crystal; space group; case; functional; remark; result
PbCdSeTe; R3m; (11-20) surface, 8.5 Å film; GGA-PBEsol; -; electron affinity χ 4.0 eV
ordered PbCdS0.5Se1.5; Pm; -; GGA-PBE; -; bulk modulus K 53 GPa
ordered Hf0.5Zr0.5N; C2/m; (0 1 0) surface plane, thickness t = 6.4 Å; GGA-PBE; -; surface energy per unit area 2.4 J/m²
WMoSi4; -; (100) film, about 8 Å thick ({001} on the underlying tetragonal axes), with Al for the outermost Si; GGA-PBE; -; "mean nearest-neighbour distance 2.605 angstrom; vertical distance between the top and bottom atoms 6.617 angstrom; nearest-neighbor distance between a substituted site and the rest of the film 2.632 angstrom"
WHf2MoSe8; Pmm2; -; DFT-LDA; doubtful: it includes the strain energy of another functional's geometry; E_f -0.8 eV atom⁻¹
In2SeS; R3m; sheet, 1 layer; PBE0@PBE; -; calculated bandgap 3.2 eV
ordered In0.5Ga0.5Se0.5S0.5; P3m1; -; GW (G₀W₀@PBE); -; calculated bandgap 1.4 eV
ordered Ge1.5SnSi0.5N4; Pm; neutral germanium-site vacancy (site 3 of 3), supercell of 28 atoms; GGA-PBEsol; -; net spin magnetisation per cell 4.001 μ_B